Calculated properties

Crystal, System, Functional, Result
low-cristobalite SiO2(101) (single-silanol coverage: 4.9 nm⁻²), "band of the O-H stretch of weakly hydrogen-bonded OH bonded to Si (the lower in wavenumber of 2 such; one mode per cell) at the reacting site before the step O-SiMe3* + AlMe3 → O-AlMe2* + SiMe4 (earlier: SiMe3(NMe2) binds at O-H and loses NMe2 as HNMe2), 1.6 nm² per periodic cell", r²SCAN+rVV10, mean bond length ⟨r⟩ of the stretching bonds 0.968 Å; Cartesian IFC between the bonded atoms in the bond direction 47.1 eV/Å²; length of the H···O hydrogen bond 2.34 Å
"Si(100)-(2×1), with one H on each dimer atom, then modified (added HF: 5.1 per nm²)", "recoil ejection of SiF3 from the surface, kick along the outward normal to the group SiF3 as a whole, which has 1 Si-Si bond to the surface and whose Si lies 1.48 Å below the highest atom, 1.18 nm² cell at 0 K, one trajectory after a recoil of 5.412 eV", r²SCAN molecular dynamics, z(298.3 fs) − z(0) for SiF3 3.50 Å; z(430.3 fs) − z(0) for SiF3 4.00 Å